First-principles data

ordered Hg0.2Zn0.8S0.8Se0.2 in No. 8, neutral vacancy on the S sublattice (V_S) (site 2 of 4), 30-atom host supercell, chemical potentials taken from the elemental phases by r²SCAN => formation energy 1.07 eV